Q: What does PBEsol at r²SCAN's lattice give for C(Si)–C(N) in β-silicon nitride (charge +1, C1 symmetry, local vibrational mode: the 2nd highest of 4, in a phonon gap) (remark: its lab check passed, but had no case like this; the structure may be metastable in r2SCAN)?
A: The ω_harm (84-site cell, 1 k-point) is 801 1/cm.

Task: estimate the DFT (PBEsol) result for cation-codoped polar orthorhombic Hf₀.₅Zr₀.₅O₂ containing In (6.25% of cation sites) and Ta (6.25% of cation sites) (no applied stress, one quasirandom Hf₁₄Zr₁₄In₂Ta₂O₆₄ supercell, single-domain homogeneous reversal, Pbcm-mediated, O crossing from one side of the cation planes to the other) (remark: not checked against measurements).
Answer: activation barrier for ferroelectric switching 146.8 meV per formula unit, energy offset of the reversed-polarization state from the starting state, without dopant migration 0.8 meV per formula unit and ½ΔP on switching, c-axis component 67.4 μC/cm²